Simulation summary

formula; symmetry; system; method; M_tot(with vacancy) − M_tot(pristine) [Bohr magnetons]
Cs₈PdI₆; Fm3̄m; neutral I-site vacancy; r2SCAN+rVV10; 1
MnCoNiGe; F-43m; neutral Co vacancy; r2SCAN; -2.48
LiBaAgTe₂; I4̄m2; neutral Te-site vacancy; r2SCAN+rVV10; 0.00
Hf₅Ir₂Cu₃AlSn₄; P1; neutral Cu-site vacancy; r2SCAN; 0.00
Ni₁₃Pd₄PtIn₆N₄; Pmm2; neutral N-site vacancy; r2SCAN; -0.97
SrBiSbO₆; P312; neutral O-site vacancy; r2SCAN+rVV10; 0.00
Ba3(AsO4)2; R-3m; neutral O vacancy; r2SCAN; 0.00
Hf₁₁Nb₅N₁₆; Cm; neutral N-site vacancy; r2SCAN; 0.00
FeIr₈; I4/mmm; neutral Fe-site vacancy; r2SCAN; -3.62
rock-salt ZrC; -; neutral C-site vacancy; r2SCAN; 0.00
TiSi₂N₄; R3̄m; neutral N-site vacancy; r2SCAN; 0.00
Ca₂PbZrSi₂O₁₀; P1̄; neutral O-site vacancy; r2SCAN; 0.00
NaCa₃Zr₄N₈; R3̄m; neutral N-site vacancy; r2SCAN; -2.31
Ni(HCO2)2·2H2O; P21/c; neutral O vacancy; r2SCAN+U; 0.00
ScSbS₃; R3̄; neutral S-site vacancy; r2SCAN+rVV10; 0.00
Hf₂TaC₃; C2/m; neutral C-site vacancy; r2SCAN; 0.00